Calculated properties

clean amorphous InGaZnO4 surface, Cl atom (bonded to Mo, and to In of the surface) of intact adsorbed MoO2Cl2, coverage 0.86 per nm²; r2SCAN on r2SCAN+rVV10 geometries (remark: one small patch, and a learned potential made the glass; partly dissociated, with a bond stretched by over 18%; at best metastable, as a reacted form is lower); ground-state QTAIM charge of Cl -0.63 e; final-state partial charge on Cl from Bader analysis, including the charge of the core hole 0.04 e; number of electrons gained by the adsorbate on core-hole formation from Bader analysis, which overestimates the charge transfer 0.24